Simulation summary

With r2SCAN+rVV10, we obtain for the band of the O-H stretch of weakly hydrogen-bonded OH bonded to Si (the higher in wavenumber of 2 such; 2 modes per cell) at the reacting site before the step O-HfCl3* + glycol → O-HfCl2(OCH2CH2OH)* + HCl (earlier: HfCl4 binds at O-H and loses Cl as HCl) on α-cristobalite SiO2(101) with 4.9 single silanols per nm² (1.6 nm² cell) (remark: such values missed their lab check in r2SCAN+rVV10; rough for a hydrogen-bonded group) an anharmonic vibrational frequency in the Morse approximation of 3589 cm^-1.